PBEsol ΔSCF on r2SCAN+rVV10 geometries predicts that an O atom (in a molecule with no bond to the surface; bonded to H and C; accepting an H bond from O, donating an H bond to O) of intact adsorbed acetylacetone (enol) on (101)-oriented α-cristobalite SiO₂ with a single-silanol surface concentration of 4.9 × 10¹⁴ cm⁻² (at a coverage of 0.61/nm²) (remark: not checked against measurements) has a core-level O 1s binding-energy shift (relative to O bonded to H and C in gaseous Hacac) of 0.51 eV.